Calculated properties

Calculations on a pair made of a silicon substitutional on hafnium and a niobium substitutional on hafnium in baddeleyite-type hafnium(IV) oxide (N↑ − N↓ equivalent to 0 μB at q = +1 and 1 μB at q = 0) with DD-r2SCAN yield a mass-weighted structural difference ΔQ = (Σ mi ΔR_i²)^½ between charge states +1 and 0 of 1.44 amu^½ Å and a largest atom displacement on changing charge state, +1/0 of 0.12 angstrom.
With r2SCAN, we obtain for a pair made of interstitial fluorine and a fluorine substitutional on oxygen in indium gallium zinc oxide (space group No. 10) (cation-ordered structure, O site coordinated by 2 Ga + 2 Zn (mean distance 1.99 Å), total magnetic moment 1 μB for q = +1 and 0 μB for q = 0) (remark: one charge would lose its carrier to a band; from an extrapolated curve; such barriers missed their lab check, and real ones can be far lower) a classical e⁻ capture barrier (CCD curve crossing, q_initial = +1) of 1.23 eV, a Marcus activation energy for electron capture by the defect in charge state +1 of 1.77 eV, a classical h⁺ capture barrier (CCD curve crossing, q_initial = 0) of 0.17 eV and a Marcus hole-capture barrier, q = 0 of 0.17 eV.
With HSE06, we obtain for Hf on Si's site next to interstitial F in alpha-quartz SiO2 (space group P3221) (net spin 0 μB at charge +1 and 1 μB at charge 0, in a metastable form at charge +1) (remark: the same atoms are lower as another defect; such values missed their lab check) a Franck–Condon shift dFC in charge state 0, from the geometry of charge state +1 of 4.64 eV.
Calculations on a pair made of interstitial hydrogen and a carbon substitutional on boron in h-boron nitride (space group No. 194) (expt. lattice, Q = 0) with r2SCAN yield a net atomic charge from Bader analysis for one N atom 4.2 Å from the center of the defect of -2.22 e.